Computed values

compound  space group  case  theory  local moment on the Fe atom (charge -1, in its PAW sphere) [μB]  local moment on the Fe atom (charge -2, in its PAW sphere) [μB]
YAG (Y3Al5O12)  #230  substitutional Fe impurity at the Y site (Fe_Y)  r2SCAN  3.67  3.06